{"formula": "monoclinic Mg3Te7Zn4", "sg": "No. 8", "case": "at the lattice parameters of Cd3Zn4Te7", "xc": "r2SCAN meta-GGA", "shear modulus (Hill average) [GPa]": 18.83, "Young's modulus (Hill average) [GPa]": 48.95, "Poisson's ratio (Hill average)": 0.300, "longitudinal speed of sound in a polycrystal [km/s]": 3.760, "transverse speed of sound in a polycrystal [km/s]": 2.011}
{"formula": "Rb2CoF4", "sg": "I4/mmm", "case": "+1% uniaxial strain along [110]", "xc": "DFT (PBEsol)", "density of states within about 0.2 eV of the Fermi level [states/eV per atom]": 0.769, "spin polarisation near the Fermi level [%]": -100, "largest spin moment on one atom [μB]": 2.672, "energy relative to the unstrained cell [meV/atom]": 0.243, "uniaxial stress, positive in tension [GPa]": 0.629}
{"formula": "ZnN6", "sg": "C2", "case": "-2% biaxial strain in the (001) plane", "xc": "HSE06 hybrid DFT", "volume [Å³/atom]": 14.5}
{"formula": "monoclinic BaCF", "sg": "No. 12", "xc": "HSE06 hybrid DFT", "theoretical band gap [eV]": 4.60}